cubic chromium aluminum silicide Cr4Al13Si4 [F-43m]
functional: r²SCAN
formation enthalpy: -0.12 eV per atom

orthorhombic potassium zinc selenide K2ZnSe2 [Ibam]
functional: r²SCAN
formation enthalpy: -1.23 eV per atom

monoclinic barium copper sulfide Ba2Cu2S3 [C2/m]
functional: r²SCAN+rVV10
formation enthalpy: -1.43 eV per atom

tetragonal barium manganese sulfide Ba3Mn2S6 [I4/mmm]
functional: r²SCAN
formation enthalpy: -1.75 eV per atom

orthorhombic distrontium cuprate [Immm]
functional: r²SCAN
formation enthalpy: -2.32 eV per atom

monoclinic BiTeSe4 [P2/m]
functional: optB86b-vdW
formation enthalpy: -0.09 eV per atom

rhombohedral manganese chromium selenide Mn3CrSe6 [R-3]
functional: r²SCAN
formation enthalpy: -0.76 eV per atom

BaLuCuS3 [Cmcm]
functional: r²SCAN
formation enthalpy: -1.96 eV per atom